{"compound": "IrTi₈", "space_group": "I4/mmm", "system": "8 GPa", "method": "MS0", "density of states within about 0.2 eV of the Fermi level [states/eV per atom]": 1.580}
{"compound": "AsGe₂Mg₂P₃", "space_group": "Pm", "system": "-3% [001] uniaxial strain, lateral dimensions fixed", "method": "r2SCAN0", "energy relative to the unstrained cell [meV/atom]": 7.834, "uniaxial stress, positive in tension [GPa]": -3.797}
{"compound": "Ge₄O₉Pb", "space_group": "C2", "system": "ε_[100] = +2.4%, uniaxial", "method": "r2SCAN", "longest distance from Ge to its first shell of neighbours [Å]": 1.948, "mean transverse strain [%]": -0.675}
{"compound": "AlGa₂LuNi₄", "space_group": "R3̄m", "system": "-1% (101̄0) biaxial strain", "method": "r2SCAN", "density of states within about 0.2 eV of the Fermi level [states/eV per atom]": 0.457, "energy relative to the unstrained cell [meV/atom]": 1.635, "mean in-plane stress, positive in tension [GPa]": -1.924}